First-principles data

## a-SiO$_{2}$ functionalized with OH at 4.1 groups/nm², surface O atom (bonded to Si, and to Si of the adsorbate; 0.4 Å below the adsorbate-free surface's top heavy atom) beside the adsorbed product of the step O-H* + SiH2I2 → O-SiH2I* + HI, at a coverage of 0.69/nm²
r²SCAN+rVV10 results
remark: one small patch, and a learned potential made the glass; the surface is metastable, as it has a lower form; the product may have lower forms
bond length O-Si: 1.61 Å
bond length O-Si (to the adsorbate): 1.62 Å

## 4H-SiC(0001) surface functionalized with one OH at each top-layer Si site, surface O atom (bonded to Si, and to Mo of the adsorbate; level with the adsorbate-free surface's top heavy atom) beside the adsorbed product of the step O-H* + MoO2Cl2 → O-MoO2Cl* + HCl, at a coverage of 1.02/nm²
r²SCAN+rVV10 results
remark: an idealized termination; the product may have lower forms
bond length O-Si: 1.62 Å
bond length O-Mo (to the adsorbate): 1.92 Å

## beta-Si3N4 [P63/m], interstitial O next to interstitial O, charge 0, C1 symmetry
HSE06 at r²SCAN's lattice results
remark: further local modes may be missing
bond length O-Si (the 2nd shortest at the defect): 1.601 Å
bond length O-Si (the shortest at the defect): 1.576 Å
bond length N-N (at the defect): 1.231 Å

## silicon (100) surface (2×1) whose dimers each carry one hydrogen atom and one OH group, with all the groups on the same side of the row, surface O atom (bonded to Si, and to Zr of the adsorbate; level with the adsorbate-free surface's top heavy atom) beside reacted Zr(NMe2)4 (turned into C8H25N4Zr (with H from the slab, on O)), at a coverage of 0.85/nm²
r²SCAN+rVV10 results
remark: other products may be lower
bond length O-Si: 1.63 Å
bond length O-Zr (to the adsorbate): 1.99 Å